NaBaPbNbO6 (space group F-43m) by DFT (PBEsol) (remark: without LO-TO splitting) => highest optical phonon frequency at Γ 809 1/cm
TlAgSr2 (space group P21/m, #11) by WC (remark: doubtful: it relaxed to a cell whose proportions differ from the given one's by over 8%) => formation energy per atom -0.4 eV per atom
V4CoSe8 (space group C2/m) by r2SCAN meta-GGA => formation energy per atom -0.8 eV per atom
NiRb2BrCl2I (space group Amm2, #38) by PET-OMat-S (machine-learned potential) (remark: without LO-TO splitting) => highest optical phonon frequency at Γ 344 1/cm
PdHf2Si2 (space group C2/m, #12) by DFT (PBEsol) => formation energy per atom -0.9 eV per atom
Cu2ScLuO2Se2 (space group P4mm, #99), -1.5% uniaxial strain parallel to [110] by HSE06 hybrid DFT => strong-absorption onset (α = 10 μm⁻¹) 2.946 eV, R at 589 nm 24.51 %, RI at 589 nm 2.961, extinction coefficient at 589 nm 0.000, RI at 193 nm 3.011, extinction coefficient at 193 nm 1.471
PbSr5Te6 (space group P-31m, #162) by PET-MAD-S 1.6 (machine-learned potential) => formation energy per atom -1.8 eV per atom
Pt4Pd (space group C2/m, #12), -0.5% uniaxial strain parallel to [010] by SevenNet-l3i5 (machine-learned potential) => strain-induced change in total energy 0.218 meV/atom, σ_uniaxial (tensile > 0) -0.890 GPa